At the r2SCAN, from the optical spectrum level, Cu16Si11O24 (P-4) (wavelength: 633, thickness: 10) shows a conduction-electron plasma energy of 2.14 eV.
According to DFT-r2SCAN, LiIr (P63/mmc) has an electrical resistivity at 300 K of 10.7 μΩ·cm.